Calculated properties

- ZnAl6As4Se4 (space group Pm): r2SCAN+rVV10 bulk modulus 57 GPa
- SnNbS2 (space group P6_3/mmc): HSE06 theoretical band gap 0.00 eV
- Nb4N5 (space group P-6m2): r2SCAN magnetic moment per atom 0.00 μ_B/atom
- AgSnSbTe3 (space group P3m1): r2SCAN shear modulus of elasticity 15 GPa, modulus of elasticity in tension 41 GPa
- IrPtZnAl (space group F-43m): r2SCAN volumetric mass density 14.45 g/cm3, energy above the convex hull of competing phases 102 meV/atom, atomization energy per atom 5.20 eV/atom, total density of states (TDOS) at E_F 0.37 per eV per atom
- Rh3S8 (space group R-3), (10-11) facet: r2SCAN E_ad (intact CH4, r2SCAN) -0.10 eV
- CsGaS3 (space group P2_1/c): r2SCAN magnetic moment per atom 0.00 μ_B/atom
- Re4CN (space group P-6m2): r2SCAN volumetric mass density 18.62 g/cm3, energy above the convex hull of competing phases 15 meV/atom, atomization energy per atom 7.06 eV/atom, total density of states (TDOS) at E_F 0.27 per eV per atom